First-principles data

compound  symmetry  case  theory  remark  E$_{f}$ [eV per atom]  observed
Co$_{2}$IrRuSi$_{4}$  Pm, #6  -  DFT (LDA)  doubtful: it includes the strain energy of another functional's geometry  -0.66  -
Zr2CB  P4/mmm  -  DFT (LDA)  doubtful: it includes the strain energy of another functional's geometry  -0.64  -
HfSi$_{4}$Ta$_{3}$  Pmm2, #25  -  DFT-r2SCAN  doubtful: it includes the strain energy of another functional's geometry  -0.28  -
CSi  P6$_{3}$mc, #186  P63mc (form 1) before relaxation  DFT-PBE  -  -0.27  CSi (3C, F-43m): formation enthalpy = -62.7 kJ/mol, or -0.325 eV/atom (298 K)